Simulation summary

Zr2BSe (R-3m) by r²SCAN → resistivity times mean free path along worst axis 91.0 ×10⁻¹⁶ Ω m²